Simulation summary

Compound, System, Theory, Remark, "Y 3d5/2 core-level binding energy (CLBE, from the surface's pre-adsorption vacuum level, aligned to one measured peak) [eV]"
clean bixbyite Y2O3(111) surface, "surface Y atom (bonded to 5 O, and to O of the adsorbate; 0.8 Å below the adsorbate-free surface's top heavy atom; one of 2 alike) beside reacted MeOH (split into CH3O (on Y) and H (on O)), adsorption density 0.52 nm⁻²", HSE06 ΔSCF on r2SCAN+rVV10 geometries, "its lab check passed, but had no case like this; its calibration, in a metal, may not carry over; other products may be lower; less sure for a transition metal in a compound", 161.17